When PtSe in P4₂/m (temperature: 300, mass of: Se, mass: 120.0) is calculated with Boltzmann equation in r2SCAN, with Se's mass set to 120, the coherence fraction κ_C/(κ_P + κ_C) at 300 K from r2SCAN BTE calculations with one element's mass modified is 0.86 %, the 4-phonon to total scattering rate ratio τ_4ph⁻¹/τ_tot⁻¹ for heat-carrying modes with one element's mass rescaled (phonon BTE, r2SCAN, 300 K) is 7.8 %, the mean free path Λ_50 at which the normalized cumulative κ_lat reaches 0.5 (r²SCAN BTE, one element's mass modified, T = 300 K) is 209.4 nm, the a-axis lattice thermal conductivity κ_lat at 300 K with mass substitution on one element (r2SCAN, phonon BTE) is 15.17 W/(m K), the κ_l,b (300 K, BTE, r2SCAN, mass substitution on one element) is 15.17 W/(m K) and the r²SCAN Boltzmann transport lattice thermal conductivity κ_lat along c at 300 K with an artificial mass for one element is 12.25 W/(m K).
We ran Boltzmann equation in r2SCAN, with Ca's mass set to 72.6 on CaPb2SnTe4 in R-3m (temperature: 300, mass of: Ca, mass: 72.6) and found that its coherence fraction κ_C/(κ_P + κ_C) at 300 K from r2SCAN BTE calculations with one element's mass modified is 37.72 %, its 4-phonon to total scattering rate ratio τ_4ph⁻¹/τ_tot⁻¹ for heat-carrying modes with one element's mass rescaled (phonon BTE, r2SCAN, 300 K) is 19.2 %, its mean free path Λ_50 at which the normalized cumulative κ_lat reaches 0.5 (r²SCAN BTE, one element's mass modified, T = 300 K) is 4.8 nm, its a-axis lattice thermal conductivity κ_lat at 300 K with mass substitution on one element (r2SCAN, phonon BTE) is 0.75 W/(m K), its κ_l,b (300 K, BTE, r2SCAN, mass substitution on one element) is 0.75 W/(m K) and its r²SCAN Boltzmann transport lattice thermal conductivity κ_lat along c at 300 K with an artificial mass for one element is 0.65 W/(m K).
When Pt₃HfO₈ in P2/m (temperature: 300, mass of: O, mass: 40.0) is calculated with Boltzmann equation in r2SCAN, with O's mass set to 40, the coherence fraction κ_C/(κ_P + κ_C) at 300 K from r2SCAN BTE calculations with one element's mass modified is 0.59 %, the 4-phonon to total scattering rate ratio τ_4ph⁻¹/τ_tot⁻¹ for heat-carrying modes with one element's mass rescaled (phonon BTE, r2SCAN, 300 K) is 4.5 %, the mean free path Λ_50 at which the normalized cumulative κ_lat reaches 0.5 (r²SCAN BTE, one element's mass modified, T = 300 K) is 80.0 nm, the a-axis lattice thermal conductivity κ_lat at 300 K with mass substitution on one element (r2SCAN, phonon BTE) is 9.90 W/(m K), the κ_l,b (300 K, BTE, r2SCAN, mass substitution on one element) is 53.41 W/(m K) and the r²SCAN Boltzmann transport lattice thermal conductivity κ_lat along c at 300 K with an artificial mass for one element is 20.08 W/(m K).
When zinc-blende CdS (temperature: 300, mass of: S, mass: 79.0) is calculated with Boltzmann equation in r2SCAN+rVV10, with S's mass set to 79, the coherence fraction κ_C/(κ_P + κ_C) at 300 K from r2SCAN BTE calculations with one element's mass modified is 0.95 %, the 4-phonon to total scattering rate ratio τ_4ph⁻¹/τ_tot⁻¹ for heat-carrying modes with one element's mass rescaled (phonon BTE, r2SCAN, 300 K) is 32.1 %, the mean free path Λ_50 at which the normalized cumulative κ_lat reaches 0.5 (r²SCAN BTE, one element's mass modified, T = 300 K) is 135.0 nm, the a-axis lattice thermal conductivity κ_lat at 300 K with mass substitution on one element (r2SCAN, phonon BTE) is 9.33 W/(m K), the κ_l,b (300 K, BTE, r2SCAN, mass substitution on one element) is 9.33 W/(m K) and the r²SCAN Boltzmann transport lattice thermal conductivity κ_lat along c at 300 K with an artificial mass for one element is 9.33 W/(m K).